Computed values

perturbation theory (r2SCAN) run on Ga2Te5 (I4/m), temperature: 600, bands: hse06, carriers: electrons, doping: 19 finished: ε∞ used in AMSET = 13.1
perturbation theory (r2SCAN) run on orthorhombic WSnO4 finished: ε∞ used in AMSET = 6.4
perturbation theory (r2SCAN) run on InO (I4/mmm), temperature: 900, bands: hse06, carriers: electrons, doping: 19 finished: ε∞ used in AMSET = 5.3
perturbation theory (r2SCAN) run on ScAgS2 (R-3m), temperature: 600, bands: hse06, carriers: holes, doping: 19 finished: ε∞ used in AMSET = 7.9
perturbation theory (r2SCAN) run on PtI2 (Pnnm), temperature: 900, bands: hse06, carriers: electrons, doping: 19 finished: ε∞ used in AMSET = 5.8
perturbation theory (r2SCAN) run on MgHg2CdSe4 (I-42m) finished: ε∞ used in AMSET = 7.7
perturbation theory (r2SCAN) run on Au3AsS3 (R3c), temperature: 600, bands: hse06, carriers: electrons, doping: 19 finished: ε∞ used in AMSET = 9.3
perturbation theory (r2SCAN) run on GaZn2AgTe4 (I-42m), temperature: 900, bands: hse06, carriers: electrons, doping: 19 finished: ε∞ used in AMSET = 8.8